Crystal	Space group	Case	Method	Remark	Result
interstitial Ir in a-SiCN:H with 21 at.% H	-	charge +2, Fermi level at mid-gap, mean over cells' lowest sites	r²SCAN	not checked against measurements; the glass is a bond-switching model; the guest binds to a flaw of the glass in some cells; the glass settled further in some cells; an electronic state is unsure	solution energy relative to bulk Ir 1.73 eV; insertion energy relative to an isolated Ir atom -5.37 eV
Ta replacing Si at the (131) twin boundary of C54-type TiSi2	-	2.74 solute atoms per nm², with a the shortest axis and c the longest	LAK + Landauer transport	the same calculation in r2SCAN missed its lab check on pure metals' clean boundaries; may not be converged	RA_doped − RA_clean 0.75 fΩ m²; resistance-area product 2.66 fΩ m²; average reflection probability R 62.5 %; Landauer conductance per unit area 0.2352 ×10¹⁵ S/m²
amorphous Ga-Zn oxide (Ga:Zn = 1:5)	-	Zn atom (bonded to 4 O; 3.18 Å from the defect) at an O vacancy holding one H (charge -1; as H on metal; the missing O was bonded to 2 Ga and 1 Zn; nearest metals Ga at 1.4 Å, Ga at 1.6 Å, Zn at 1.7 Å, Zn at 3.2 Å and Zn at 3.3 Å)	r²SCAN	such values missed their lab check; a learned potential made the glass; it may ionize in a larger cell; metals trap two of the electrons, and in HSE06 such forms are almost never as stable as charge +1	⁶⁷Zn quadrupolar coupling constant C_Q 15.2 MHz; quadrupole asymmetry parameter η 0.72
beta-Ga2O3	C2/m, monoclinic	substitutional indium on the gallium site neighboring substitutional beryllium on the gallium site, charge +1, spin 1, on the Ga site with 4 O at a mean 1.84 Å and the Ga site with 6 O at a mean 2.00 Å, about C1 symmetry, nucleus: O with 3 Ga at 1.87 to 2.00 Å, 4.55 Å from the atom with the most spin	PBEsol on HSE06 geometries	-	¹⁷O Fermi contact term -16.8 MHz; ¹⁷O dipolar hyperfine coupling T (A∥ = a_iso + 2T) -19.4 MHz; eQV_zz/h at the ¹⁷O nucleus 1.34 MHz; Voronoi spin population of the atom 0.243 electrons
gas-phase dissociative ionization e⁻ + Nb(NMe2)4 → Nb(NMe2)3 + NMe2⁺ (rearranged) + 2 e⁻	-	-	PBE0-D3(BJ)//ωB97X-D3(BJ)	not checked against measurements	thermodynamic threshold (T = 0 K) 9.34 eV
gaseous Y(NH2)(OEt)2	-	name: amidodiethoxoyttrium	ωB97X-D3(BJ)	-	Y–N interatomic distance 2.161 angstrom; distance from central Y to ligand O 2.037 angstrom; N–Y–O angle 117 °; oxygen–yttrium–oxygen angle 125 °
pre-reactive complex for gas-phase ligand exchange between CoCl2 and Zn(C2H5)2 to form Co(C2H5)Cl and Zn(C2H5)Cl	-	quartet	ωB97X-D3(BJ)	-	d(Co–Cl) for the bond broken by the reaction 2.17 angstrom; Mayer bond order (MBO) of the Co–Cl bond cleaved during the reaction 0.88; d(Zn–C) for the bond broken by the reaction 1.98 angstrom; Mayer bond order (MBO) of the Zn–C bond cleaved during the reaction 0.91; distance between the Co and C atoms that become bonded in the reaction 3.56 angstrom; Mayer bond order (MBO) of the Co–C bond created during the reaction 0.00
Al1 Sb1	-	oxygen in an interstitial position, neutral, 1e20 defects/cm³	r2SCAN + T-matrix and Boltzmann transport	this method missed its lab check; rough, as an atom is too loosely held to be harmonic	average phonon-defect scattering rate at 0.5 THz 0.035 ns⁻¹; average phonon-defect scattering rate at 1 THz 2.0 ns⁻¹; average phonon-defect scattering rate at 1.5 THz 48 ns⁻¹; average phonon-defect scattering rate at 2 THz 44 ns⁻¹; average phonon-defect scattering rate at 3 THz 43 ns⁻¹
amorphous Ga-Zn mixed oxide with a molar Ga-to-Zn ratio of 2:1	-	O atom (bonded to 1 Ga and 2 Zn; to 1 Ga and 3 Zn without the defect; 3.19 Å from the defect) at interstitial H (charge -1; as a hydroxyl; nearest metals Ga at 2.4 Å, Zn at 2.5 Å, Zn at 3.1 Å, Ga at 3.1 Å and Zn at 3.2 Å)	LAK on r2SCAN geometries	such values missed their lab check; a learned potential made the glass; it may ionize in a larger cell; metals trap two of the electrons	¹⁷O quadrupolar coupling constant C_Q 4.63 MHz
monoclinic HfO2	P21/c, monoclinic	fluorine in an interstitial position neighboring substitutional sulfur on the oxygen site, charge 0, spin 1/2, on the O site with 3 Hf at a mean 2.08 Å, about C1 symmetry, nucleus: S with 3 O at 2.24 to 2.53 Å, 4 Hf at 2.45 to 2.64 Å and 1 F at 2.54 Å, part of the defect and with the most spin	PBEsol on HSE06 geometries	this charge is never the stable one; the isotropic part lacks core polarization	³³S Fermi contact hyperfine coupling 24.4 MHz; ³³S axial hyperfine coupling constant b (where A∥ = a + 2b) 52.8 MHz
zinc blende BN	-	substitutional sulfur on the nitrogen site neighboring substitutional oxygen on the nitrogen site, charge +1, spin 1/2, about Cs symmetry, nucleus: N with 4 B at 1.55 to 1.57 Å, 3.68 Å from the atom with the most spin, mean of 2 alike	HSE06	this charge is never the stable one	isotropic part of the nitrogen-14 hyperfine tensor 9.39 MHz; ¹⁴N anisotropic hyperfine constant b (A∥ = a + 2b) 0.39 MHz; e²Qq/h (¹⁴N) -0.18 MHz; η 0.22; Voronoi spin population of the atom 0.009 electrons; integrated s spin density inside the atomic PAW sphere 0.003 electrons
a-In–Ga–Zn–O with cation ratio In:Ga:Zn = 2:3:1	-	O atom (neighbours Ga at 1.92 Å (which has 4 O), Ga at 1.93 Å (4 O), Zn at 2.22 Å (4 O), Zn at 2.25 Å (4 O); 1.72 Å from the defect) at an O vacancy (charge +2; the missing O was bonded to 2 Ga and 1 Zn; nearest metals Ga at 2.0 Å, Zn at 2.1 Å, Zn at 2.7 Å, Ga at 3.2 Å and Ga at 3.2 Å)	r²SCAN	not checked against measurements; a learned potential made the glass; includes a lasting rearrangement of the glass; without the cell's charged background, about 0.2 eV higher per unit of positive charge; with the core hole its sign may differ	O 1s BE shift (initial state only) vs. mean O BE of the defect-free film 1.32 eV; O 1s binding energy shift in the initial-state approximation, relative to the same atom without the defect 1.05 eV